Simulation summary

At the r2SCAN meta-GGA level, SrAl₂O(BO₃)₂ in R32 shows an electron eff. mass (ab plane) of 0.57 m0 and an electron effective mass along c of 0.50 m0. At the r2SCAN meta-GGA level, Sr₂Ag₂TeSF₂ in P4mm shows an electron eff. mass (ab plane) of 0.33 m0 and an electron effective mass along c of 0.42 m0. According to r2SCAN meta-GGA, FrLiZnS₂ in I4̄m2 has an electron eff. mass (ab plane) of 0.23 m0 and an electron effective mass along c of 0.30 m0. According to r2SCAN meta-GGA, KTl₂Sc₃F₁₂ in R3̄m has an electron eff. mass (ab plane) of 8.2 m0. According to r2SCAN+rVV10, C₃₂H₂₈F₆N₈O₄Zn in P1̄ has an effective mass of electrons at an angle of 3° to the crystallographic a axis of 2.6 m0, an electron effective mass at 3° from the normal to the ac plane of 20 m0 and an electron effective mass at 4° from the normal to the ab plane of 27 m0. At the r2SCAN meta-GGA level, Li₆OCl₄ in R3̄c shows an electron eff. mass (ab plane) of 0.58 m0 and an electron effective mass along c of 0.42 m0. At the r2SCAN meta-GGA level, CdGaAlS₄ in I4̄ shows an electron eff. mass (ab plane) of 0.26 m0 and an electron effective mass along c of 0.32 m0. At the r2SCAN+U level, MnAu₂F₈ in P2₁/c shows an electron effective mass along an axis tilted 27 degrees from [101] of 1.0 m0 and an electron effective mass along an axis tilted 10 degrees from [101̄] of 2.7 m0. According to r2SCAN meta-GGA, Ag₂Sc₂SnS₆ in C2/m has an electron effective mass along a of 0.56 m0, a me*[010] of 0.59 m0 and an effective mass of electrons along the ab-plane normal of 4.2 m0. At the r2SCAN meta-GGA level, K₃Ta₂AsS₁₁ in Cc shows an electron effective mass along an axis tilted 10 degrees from [101̄] of 0.96 m0, an electron effective mass along an axis tilted 13 degrees from [101] of 3.4 m0 and a me*[010] of 10 m0. According to r2SCAN meta-GGA, K₃Tl₃CdF₈ in R3̄m has an electron eff. mass (ab plane) of 0.47 m0 and an electron effective mass along c of 4.8 m0. At the r2SCAN+U+rVV10 level, CsTiSn₂Cl₈ in P1̄ shows a conduction-band effective mass at 18° to the b direction of 4.7 m0, an electron effective mass along an axis tilted 5 degrees from [101] of 18 m0 and an electron effective mass along an axis tilted 24 degrees from [111̄] of 25 m0. At the r2SCAN+rVV10 level, NH₄NaS in R3̄m shows an electron eff. mass (ab plane) of 0.36 m0 and an electron effective mass along c of 0.39 m0. According to r2SCAN+rVV10, C₆H₆FeN₃O₂S in P1̄ has an electron effective mass along an axis tilted 2 degrees from [11̄0] of 21 m0. According to r2SCAN+U, Sr₂UZrO₆ in P2₁/c has a me*[010] of 1.6 m0, an effective electron mass at 15° to the a* axis of 2.3 m0 and an electron effective mass at 15° from the c axis of 4.1 m0. At the r2SCAN meta-GGA level, SrZnMnSe₃ in Cmcm shows an electron effective mass along a of 0.34 m0, a me*[010] of 1.6 m0 and an electron effective mass along c of 2.8 m0. According to r2SCAN meta-GGA, Ti₃SnO₈ in Immm has an electron effective mass along c of 0.73 m0, an electron effective mass along a of 0.77 m0 and a me*[010] of 6.0 m0. According to r2SCAN+rVV10, CrSbS4 in C2/m has a me*[010] of 0.92 m0, an electron effective mass at 2° from the c axis of 1.3 m0 and an effective electron mass at 2° to the a* axis of 10 m0. According to r2SCAN meta-GGA, Li₆BeO₄ in P6₃mc has an electron eff. mass (ab plane) of 0.88 m0 and an electron effective mass along c of 1.5 m0. At the r2SCAN+rVV10 level, Tl2CuNbS4 in Fddd shows an electron effective mass along a of 0.84 m0, an electron effective mass along c of 0.90 m0 and a me*[010] of 0.90 m0. At the r2SCAN+rVV10 level, Tl₂LaYS₄ in P2/m shows an electron effective mass along an axis tilted 4 degrees from [101] of 0.81 m0, a me*[010] of 1.4 m0 and an electron effective mass along an axis tilted 9 degrees from [101̄] of 1.6 m0. At the r2SCAN+rVV10 level, K₃Nd₃PaS₈ in R3̄m shows an electron eff. mass (ab plane) of 0.78 m0 and an electron effective mass along c of 1.0 m0. At the r2SCAN+rVV10 level, Sr₂ZnAsP in P2₁/m shows a me*[010] of 0.55 m0, an effective electron mass at 4° to the a* axis of 0.57 m0 and an electron effective mass at 4° from the c axis of 1.1 m0. According to r2SCAN+rVV10, sodium tin bromide in Cmc2₁ has an electron effective mass along a of 0.32 m0, an electron effective mass along c of 0.93 m0 and a me*[010] of 6.4 m0.